Calculated properties

ordered WSe₀.₇₅Te₁.₂₅ in Pm by GGA-PBE (remark: doubtful: it includes the strain energy of another functional's geometry) => E_f -0.23 eV per atom
Mg2TiSiO6 in R3 by SevenNet-0 (machine-learned potential) => E_f -2.83 eV per atom
niobium hafnium silicide NbHf₇Si₈ in Pmmm by GGA-PBEsol => E_f -0.52 eV per atom
AuAlSe2 in P63/mmc by PBEsol+D3 => E_f -0.43 eV per atom